{"compound": "non-crystalline InGaZnO4 formed by cooling at 3 kelvin per picosecond", "system": "O atom (neighbours Ga at 1.81 Å (which has 4 O), Ga at 1.85 Å (4 O), Zn at 1.95 Å (4 O)), quenched sample no. 4, free of defects, convolved with a 1 eV broadening function, energies calibrated on the observed peak of ZnO", "method": "r2SCAN with half a core hole", "remark": "such values missed their lab check; a learned potential made the glass", "oxygen K-edge XAS onset (0.25 Mb cross-section threshold) [eV]": 532.57, "intensity-weighted mean energy of the O K-edge absorption (528–548 eV) [eV]": 539.46, "energy of the 1st of 3 peaks in the oxygen K-edge X-ray absorption spectrum [eV]": 534.2, "absorption peak position E_peak at the O K edge (peak 2 of 3) [eV]": 538.0, "photon energy at the 3rd of 3 O K-edge absorption maxima [eV]": 541.7}